* Bi2Se3 [No. 167], tin-for-bismuth substitution (SnBi), 1 in 12: HSE06 (remark: doubtful) total spin moment per cell 0.500 μ_B, maximum spin magnetic moment on a single atom 0.106 μ_B
* M-type TaLuO4, manganese-for-tantalum substitution (MnTa), 1 in 4: r2SCAN total spin moment per cell 2 μ_B, maximum spin magnetic moment on a single atom 1.642 μ_B
* c-Zr3N4, gadolinium-for-zirconium substitution (GdZr), 1 in 12: PBEsol (remark: doubtful) total spin moment per cell 6.889 μ_B, maximum spin magnetic moment on a single atom 6.801 μ_B
* L12 Pt3Co, tantalum-for-platinum substitution (TaPt), 1 in 24: r2SCAN (remark: doubtful) total spin moment per cell 22.27 μ_B
* VPt14Ni [P4/mmm], neutral Pt vacancy (site 2 of 5), 32-atom cell: r2SCAN (remark: doubtful) total spin moment per cell 6.966 μ_B
* ScSeCl, neutral selenium monovacancy (VSe) in a sheet, 36-atom cell: HSE06 (remark: doubtful) total spin moment per cell 0.000 μ_B
* BiTl2NaI6 [No. 146], selenium-for-iodine substitution (SeI) (site 1 of 2), 1 in 18: EV93 total spin moment per cell 1.002 μ_B, maximum spin magnetic moment on a single atom 0.285 μ_B
* B3 MgSe, chromium-for-magnesium substitution (CrMg), 12.5% Cr: LDA total spin moment per cell 4 μ_B, maximum spin magnetic moment on a single atom 3.247 μ_B